{"compound": "Fe₃Ni₁₃", "space_group": "Amm2", "method": "r²SCAN", "unscreened plasma frequency [eV]": 5.70, "RMS Fermi velocity [×10⁵ m/s]": 3.87, "electrical resistivity times electron MFP [×10⁻¹⁶ Ω m²]": 9.65, "lowest free-carrier plasma energy [eV]": 5.45, "ħω_p (max) [eV]": 5.99, "best-axis ρλ [×10⁻¹⁶ Ω m²]": 7.98}
{"compound": "Y₆SnAs₂Se₃", "space_group": "C2/m", "method": "r2SCAN+rVV10", "theoretical VBM–CBM gap [eV]": 0.00}
{"compound": "SrMg₂GaGe", "space_group": "I4mm", "method": "r²SCAN", "volume per atom [Å³/atom]": 23.5}
{"compound": "Sc₄HfAu₅", "space_group": "P4/mmm", "method": "r²SCAN", "distance between the nearest scandium and gold atoms [Å]": 2.93, "distance between the nearest hafnium and gold atoms [Å]": 2.94}
{"compound": "HoFe₂Ge₂", "space_group": "I4/mmm", "method": "r²SCAN", "hyperbolic spectral bandwidth Δ(ħω) [eV]": 0.00, "mean ε2 over 800–2500 nm (interband only, no Drude term)": 26}
{"compound": "Y₄ScPd₅", "space_group": "P4/mmm", "method": "r²SCAN", "average partial charge on yttrium by Bader partitioning [e]": 1.64, "average partial charge on scandium by Bader partitioning [e]": 1.60, "average partial charge on palladium by Bader partitioning [e]": -1.64}
{"compound": "Ni2ScTaO6", "space_group": "R3", "method": "r2SCAN+U", "size of the Ta NMR quadrupolar coupling C_Q [MHz]": 593, "max. NQR freq. (Ta) [MHz]": 127}
{"compound": "CaPt4Au8", "space_group": "I4/mmm", "method": "r²SCAN", "Ca-3d N(E_F) per eV per Ca atom": 0.14, "Pt-5d N(E_F) per eV per Pt atom": 0.64, "Au-5d N(E_F) per eV per Au atom": 0.17}